1. orthorhombic La$_3$CuAg$_3$ (Imm2): r²SCAN magnetisation 0.040 T, spin polarisation at Fermi level -13 %
2. K2TlPuCl6 (P21/c): r2SCAN+U magnetisation 0.18 T
3. monoclinic Ag$_2$Pb$_2$NpO$_6$ (C2/m): r2SCAN+U magnetisation 0.053 T
4. triclinic Sc$_3$ZrMn$_8$ (P1): r²SCAN magnetisation 0.038 T, spin polarisation at Fermi level -13 %
5. rhombohedral Ba$_8$Sr$_6$Pt (R-3): r²SCAN magnetisation 0.017 T, spin polarisation at Fermi level 20 %
6. MgNi2IrO6 (R3): r2SCAN+U magnetisation 0.11 T
7. orthorhombic Fr$_2$NaMnAs$_2$ (Ibam): r2SCAN+rVV10 magnetisation 0.24 T, spin polarisation at Fermi level 100 %
8. Cs2Hg2UTe4 (P2/m): r2SCAN+rVV10 magnetisation 0.067 T
9. monoclinic K$_2$BrF$_8$ (C2/m): r²SCAN magnetisation 0.059 T
10. tetragonal MnCo$_2$ZnC (P4/mmm): r²SCAN magnetisation 1.21 T, spin polarisation at Fermi level -54 %
11. FeSnIrO6 (P-31c): r2SCAN+U magnetisation 0.35 T, spin polarisation at Fermi level 100 %
12. hexagonal PuMnGe (P6$_3$/mmc): r²SCAN magnetisation 0.27 T, spin polarisation at Fermi level 65 %
13. Fe3Pt4Ga (Pmmm): r²SCAN magnetisation 1.11 T, spin polarisation at Fermi level -52 %
14. orthorhombic Th$_2$S$_3$ (dithorium trisulfide) (Pnma): r²SCAN magnetisation 0.030 T, spin polarisation at Fermi level -22 %
15. monoclinic YbZr(PO$_4$)$_2$ (C2): r²SCAN magnetisation 0.025 T, spin polarisation at Fermi level 21 %
16. rhombohedral Li$_4$CrHf$_3$S$_8$ (R-3m): r²SCAN magnetisation 0.15 T, spin polarisation at Fermi level 31 %